Compound  Symmetry  System  Theory  Defect formation enthalpy ΔHf [eV]
Sn₂AgPd₂  No. 156  neutral palladium-on-silver antisite (Pd_Ag), 30-atom supercell, elemental reference states  GGA-PBEsol  -0.38